| crystal | symmetry | theory | result |
|---|---|---|---|
| CdCoP2O7 | P1 | HSE06 | size of the largest magnetic moment inside any cobalt atomic sphere 2.66 Bohr magnetons |
| hexagonal titanium zinc aluminum nitride Ti4ZnAlN2 | #187 | r2SCAN | ⟨V_Bader⟩(Ti) 10.1 Å³; ⟨V_Bader⟩(Zn) 20.4 Å³; ⟨V_Bader⟩(Al) 20.9 Å³; ⟨V_Bader⟩(N) 11.2 Å³ |